Calculations on cubic RbPbBr3 [Pm-3m] with hybrid DFT (HSE06) yield a me* of 0.22 m_0.
With DFT (LDA), we obtain for a freestanding sheet of ordered InTe0.5Se0.5 [P-3m1, no. 164] (2-layer stack) a me* of 0.12 m_0.
With r2SCAN+D4+SOC, we obtain for a sheet of AlAsSiS [P3m1] (1 layer) a me* of 0.68 m_0.
With DFT (PBEsol), we obtain for In2Se4Zn [P-42m, no. 111] a me* of 0.11 m_0.
Calculations on AsAu4K2PSe8 [P222, no. 16] with PBEsol+D3 (remark: doubtful) yield a me* of 0.58 m_0.
Calculations on Au2BaSSe3Sn [P1, no. 1] with DFT (PBEsol) (remark: doubtful) yield a me* of 0.47 m_0.
With mTASK, we obtain for Br2ClRb [Cm, no. 8] (remark: doubtful) a me* of 1.17 m_0.
With DFT (LDA), we obtain for Mo2S2SeTe [Pm] a me* of 0.66 m_0.
Calculations on AlInS3 [Cmc2_1, no. 36] with HISS yield a me* of 0.39 m_0.
Calculations on Re2S3Se3Ti [Cm, no. 8] with r2SCAN+D3(BJ) (remark: doubtful: the gap is so narrow that the bands may be inverted) yield a me* of 0.78 m_0.
Calculations on a sheet of MgTeMoO6 [P21212] (2 layers) with HISS+SOC yield a me* of 1.05 m_0.
With vdW-DF-cx, we obtain for AcLaS4 [Cm, no. 8] a me* of 0.61 m_0.
Calculations on a freestanding sheet of InTe [R-3m, no. 166] (1 monolayer) with DFT (LDA) yield a me* of 0.13 m_0.
Calculations on a freestanding sheet of BiTe2 [C2/m, no. 12] (2-layer stack) with r2SCAN+rVV10 yield a me* of 0.41 m_0.
Calculations on Br2Cl4Rb2Ti [I4/mmm, no. 139] with DFT (PBEsol) (remark: doubtful) yield a me* of 1.95 m_0.
Calculations on Al2As4MgSn [I-42m, no. 121] with DFT (r2SCAN) yield a me* of 0.35 m_0.